Computed values

DFT-PBEsol predicts that Co (space group P63/mmc) (in uniaxial strain normal to (0001), lateral lattice held) (remark: past the first instability in PBEsol) has an in-plane normal stress along [2-1-10] at maximum stress (tension positive) of 14.3 GPa, an in-plane normal stress perpendicular to [2-1-10] at maximum stress (tension positive) of 14.3 GPa, a shortest Co–Co bond length at peak stress among bonds present in the unstrained crystal of 2.46 angstrom and a largest separation of initially neighboring cobalt atoms at the highest stress reached of 2.84 angstrom.